[r2SCAN+U] Cr4OF11 (C2): rms displacement along one axis at 298 K (Cr) = 0.065 Å, rms displacement along one axis at 298 K (O) = 0.088 Å, rms displacement along one axis at 298 K (F) = 0.093 Å
[r2SCAN and HSE06] lacunar spinel AlMo4S8 (F-43m): electronic permittivity = 9.16, ionic permittivity = 0.81, refractive index = 3.03, birefringence = 0.000, reflectance below the gap = 0.253, electronic polarisability = 40.9 Å³ per formula unit
[HSE06 + spin-orbit coupling] CaSeO3 (P21/c), holes: highest power factor over relaxation time (300 K) = 17 ×10¹⁰ W/(m K² s), highest power factor over relaxation time (600 K) = 27 ×10¹⁰ W/(m K² s), highest power factor over relaxation time (900 K) = 28 ×10¹⁰ W/(m K² s)
[r2SCAN + spin-orbit coupling] HfZr2Pd4As4 (Pm), electrons (remark: The undoped crystal's own electrons and holes change the coefficient by 10 μV/K or more up to 10²¹ per cm³ at 300 K, up to 10²¹ at 600 K and up to 10²¹ at 900 K, and the second set's often at heavier doping and lower temperature too. Those values, of which some even have their sign reversed, hang on the overlap, and on giving electrons and holes the same relaxation time. r2SCAN can close a real gap. HSE06 gives these bands no gap): Seebeck coefficient at 300 K (doping 1e+18 per cm³) = -7 μV/K, Seebeck coefficient at 300 K (doping 1e+19 per cm³) = -8 μV/K, Seebeck coefficient at 300 K (doping 1e+20 per cm³) = -11 μV/K, Seebeck coefficient at 300 K (doping 1e+21 per cm³) = -20 μV/K
[PBEsol + spin-orbit coupling] BiPtSe (P2_13): plasma energy = 3.3 eV, root mean square Fermi speed = 0.44 ×10⁶ m/s, coupling weighted logarithmic mean phonon energy = 10 meV, coupling weighted root mean square phonon energy = 13 meV, lambda times mean square phonon energy = 85 meV², phonon energy below which half of lambda lies = 8.6 meV
[HSE06 + spin-orbit coupling] Cs2Te (Pnma), conduction electrons: Seebeck coefficient at 300 K (doping 1e+18 per cm³) = -331 μV/K, Seebeck coefficient at 300 K (doping 1e+19 per cm³) = -150 μV/K, Seebeck coefficient at 300 K (doping 1e+20 per cm³) = -46 μV/K
[r2SCAN and r2SCAN+rVV10] Tl3VS4 (I-43m) (remark: signs depend on the cell's orientation): ions' part of the Pockels coefficient (r41) = -0.26 pm/V
[DFT-r2SCAN] Ca4Al6O12(SO4) (I-4) (remark: signs depend on the cell's orientation): ions' part of the Pockels coefficient (r63) = 0.65 pm/V, ions' part of the Pockels coefficient (r41) = 0.59 pm/V, ions' part of the Pockels coefficient (r13) = -0.38 pm/V, ions' part of the Pockels coefficient (r51) = -0.03 pm/V